{"formula": "Al2GaSc2Sb5", "sg": "Imm2", "xc": "DFT-PBEsol", "volume [Å³/atom]": 31.2}
{"formula": "NiRuSi2", "sg": "P2_1", "case": "biaxial ε_∥ = -2.4%, (001) plane", "xc": "PET-OMat-S+D3(BJ) (machine-learned potential)", "volume [Å³/atom]": 11.6}
{"formula": "Fe2CoNi", "sg": "Pmmm", "xc": "EAM (force field)", "volume [Å³/atom]": 11.4}
{"formula": "CoNiSi4", "sg": "R-3m", "xc": "DFT-PBEsol", "volume [Å³/atom]": 12.6}